Computed values

* Mg3HgSTe3 [#25], uniaxial strain ε = -1% along [100]: PBEsol directional harmonic mean hole mass ⟨1/m_h*⟩⁻¹ 0.309 m₀, energy difference ΔE with respect to the unstrained lattice 0.361 meV per atom, axial stress under uniaxial loading (tensile positive) -0.375 GPa
* GaAl4P5 [Cm], +1% biaxial strain in the (001) plane: PBEsol directional harmonic mean hole mass ⟨1/m_h*⟩⁻¹ 0.319 m₀, energy difference ΔE with respect to the unstrained lattice 1.825 meV per atom, mean in-plane stress σ_∥ (positive = tensile) 1.474 GPa
* B2Al2P3As [#38]: r2SCAN directional harmonic mean hole mass ⟨1/m_h*⟩⁻¹ 0.301 m₀
* rutile SnO2 [P42/mnm]: PBEsol directional harmonic mean hole mass ⟨1/m_h*⟩⁻¹ 1.514 m₀